According to HSEsol, Ru(Ni) in rhombohedral LaNiO3 (doped with 12.5% ruthenium) (remark: doubtful) has a density of states within about 0.4 eV of the Fermi level of 0.000 states/eV per atom.
According to LAK, Sc3RhGaAl2SnGe [Pm, #6] has a density of states within about 0.4 eV of the Fermi level of 0.328 states/eV per atom.
At the HSE12s level, neutral Mg(In) (site 4 of 4) in SrMg2In9 intermetallic [P4/mmm, #123] (24 atoms/cell) shows a density of states within about 0.4 eV of the Fermi level of 0.383 states/eV per atom.
At the HSE06 hybrid DFT level, neutral Fe(i) in lanthanum iron silicide LaFeSi3 [I4mm, #107] (25 atoms/cell) (remark: doubtful: the average over energy may be far from the value at the Fermi level itself, and can even change the other way) shows a density of states within about 0.4 eV of the Fermi level of 0.308 states/eV per atom.
At the HSE06 hybrid DFT level, Sr2CuO2Cl2 [I4/mmm, #139] shows a density of states within about 0.4 eV of the Fermi level of 0.096 states/eV per atom.
According to GGA-PBEsol, Si(C) (next to 5 Hf and 1 Mo) in hafnium molybdenum carbide Hf3MoC4 [P-1, #2] (substituted fraction x = 1/16) has a density of states within about 0.4 eV of the Fermi level of 0.336 states/eV per atom.
According to GGA-PBEsol, Hf(Zr) in zirconium nickel germanide ZrNi3Ge2 [P63/mmc, #194] (substituted fraction x = 1/6) has a density of states within about 0.4 eV of the Fermi level of 0.640 states/eV per atom.
According to r2SCAN meta-GGA, neutral N(i) in Mg2Rh intermetallic [Cmcm, #63] (36 atoms/cell) has a density of states within about 0.4 eV of the Fermi level of 0.284 states/eV per atom.
According to BEEF-vdW, C(O) (next to 2 Cu) in strontium copper oxide Sr2CuO3 [Immm, #71] (doped with 16.7% carbon) has a density of states within about 0.4 eV of the Fermi level of 0.333 states/eV per atom.
According to r2SCAN meta-GGA, neutral V(Pd) (8-fold site) in strontium palladium bismuth antimonide Sr3Pd4Bi2Sb2 [P-3m1, #164] (44 atoms/cell) has a density of states within about 0.4 eV of the Fermi level of 0.385 states/eV per atom.
According to GGA-PBEsol, In(Si) in A15 Nb3Si [Pm-3n, #223] (substituted fraction x = 1/16) has a density of states within about 0.4 eV of the Fermi level of 1.048 states/eV per atom.
According to GGA-PBEsol, Li substituting for Ag (site 1 of 3) in Ag2Cu [P-3m1] (1 in 24) has a density of states within about 0.4 eV of the Fermi level of 0.281 states/eV per atom.
According to r2SCAN+SOC, neutral V(Sb) in strontium copper tin antimonide SrCu2SnSb2 [P-3m1, #164] (24 atoms/cell) has a density of states within about 0.4 eV of the Fermi level of 0.370 states/eV per atom.
According to HSE06 hybrid DFT, Sn substituting for W in WAs2 [C2/m] (8.33% Sn) has a density of states within about 0.4 eV of the Fermi level of 0.310 states/eV per atom.
According to HSE06 hybrid DFT, neutral V(Pt) in calcium platinum phosphide CaPt4P2 [P42/mnm, #136] (28 atoms/cell) has a density of states within about 0.4 eV of the Fermi level of 0.348 states/eV per atom.
At the GGA-PBEsol level, neutral W(Cr) in tungsten chromium boride WCrB [Immm, #71] (30 atoms/cell) shows a density of states within about 0.4 eV of the Fermi level of 0.500 states/eV per atom.